Computed values

At the GAM level, a neutral tin vacancy defect in Sr-Ru-Sn compound Sr₃Ru₄Sn₄ (space group No. 121) (33-atom host supercell, chemical potentials taken from the elemental phases) (remark: doubtful: it includes the strain energy of another functional's geometry) shows a formation energy of 2.27 eV. At the DFT-PBEsol level, a neutral calcium vacancy defect in strontium calcium titanium oxide SrCaTi₂O₆ (space group No. 121) (40-atom host supercell, chemical potentials taken from the elemental phases) (remark: doubtful) shows a formation energy of 8.82 eV. At the DFT-r2SCAN level, a neutral niobium antisite on the tantalum site (site 2 of 2) in vanadium niobium tantalum carbide V₂NbTa₂C₅ (space group No. 160) (40-atom host supercell, chemical potentials taken from the elemental phases) shows a formation energy of 0.09 eV. At the DFT-PBEsol level, a neutral magnesium vacancy defect (site 5 of 7) in Mg-Ga-Sn compound Mg₁₄GaSn (space group No. 38) (32-atom host supercell, chemical potentials taken from the elemental phases) shows a formation energy of 0.74 eV. At the DFT-r2SCAN level, a neutral molybdenum vacancy defect (site 2 of 3) in Nb-Mo-Co compound Nb₆Mo₅Co (space group No. 12) (24-atom host supercell, chemical potentials taken from the elemental phases) shows a formation energy of 2.97 eV. At the DFT-r2SCAN level, a neutral arsenic vacancy defect (next to 2 Ga and 2 In) in In₃Ga₅P₅As₃ (space group No. 25) (32-atom host supercell, chemical potentials taken from the elemental phases) shows a formation energy of 2.54 eV. According to PET-OMat-S (machine-learned potential), a neutral niobium antisite on the molybdenum site (next to 8 Mo) in Ti-Nb-Mo compound Ti₂NbMo₅ (space group No. 139) (32-atom host supercell, chemical potentials taken from the elemental phases) has a formation energy of 0.08 eV. At the DFT-PBEsol level, a neutral magnesium antisite on the strontium site (site 1 of 2) in Sr-Mg-Ga compound Sr₃Mg₃Ga₈ (space group No. 12) (28-atom host supercell, chemical potentials taken from the elemental phases) shows a formation energy of 1.87 eV. According to DFT-PBEsol, a neutral copper vacancy defect (site 1 of 5) in copper silicide Cu₅Si (space group No. 8) (Cu-rich limit, 36-atom supercell) has a formation energy of 0.80 eV. According to DFT-HSE06, a neutral Se vacancy (3-fold site) in Cs2Li2ThSe4 (space group C2/m) (27-atom cell, from the pure elements) (remark: doubtful: it includes the strain energy of another functional's geometry) has a formation energy of 4.97 eV. At the DFT-PBEsol level, a neutral aluminum vacancy defect in GaAlNAs (space group No. 17) (32-atom host supercell, chemical potentials taken from the elemental phases) shows a formation energy of 2.11 eV. According to DFT-HSE06, a neutral zirconium vacancy defect (site 1 of 2) in scandium zirconium selenide ScZr₄Se₈ (space group No. 166) (26-atom host supercell, chemical potentials taken from the elemental phases) (remark: doubtful: it includes the strain energy of another functional's geometry) has a formation energy of 1.94 eV. At the DFT-PBEsol level, a neutral Fr vacancy in Fr2KAgF6 (space group Fm-3m) (30-atom cell, from the pure elements) shows a formation energy of 4.66 eV. According to DFT-r2SCAN, a neutral scandium vacancy defect in Sc-Hf-Zr compound ScHfZr₂ (space group No. 123) (32-atom host supercell, chemical potentials taken from the elemental phases) has a formation energy of 2.47 eV. At the TM level, a neutral iron antisite on the silicon site in iron aluminum silicide FeAlSi (space group No. 107) (27-atom host supercell, chemical potentials taken from the elemental phases) (remark: doubtful: it includes the strain energy of another functional's geometry) shows a formation energy of 0.40 eV. At the PET-OMAD-S (machine-learned potential) level, a neutral hafnium antisite on the platinum site in hafnium tin platinum selenide HfSnPt₂Se₈ (space group No. 12) (24-atom host supercell, chemical potentials taken from the elemental phases) (remark: doubtful: it includes the strain energy of another functional's geometry) shows a formation energy of -1.69 eV.